crystal; system; method; remark; greatest force pulling the departing fragment back [eV/Å]; rise of the departing fragment at the greatest force [Å]
initially bare Al(111), then modified (added Cl: 4.8 per nm²); recoil ejection of AlCl from the surface, kick along the outward normal to the group fragment of 1 Al and 1 Cl as a whole, which has 3 Al-Cl bonds to the surface and whose Al lies 2.08 Å below the highest atom, 0.83 nm² cell at 0 K, one trajectory after a recoil of 6.75 eV, the departing fragment being the kicked atoms with any ligands that hung on them, less any that have broken away; r²SCAN molecular dynamics; -; 5.17; 1.68
OH-bearing amorphous HfO₂ with 6.7 OH per nm²; recoil ejection of Hf(OH) from the surface, E_recoil = 21.96 eV applied to Hf(OH) as a whole along the outward surface normal, 5 Hf-O surface bonds, Hf 3.64 Å below the topmost atom, 1.19 nm² cell, 0 K, single trajectory, desorbing fragment = kicked atoms and any ligands dragged along, minus those lost; r²SCAN molecular dynamics; "may be off, as the trajectory didn't conserve energy well; a learned potential made the glass"; 7.03; 1.17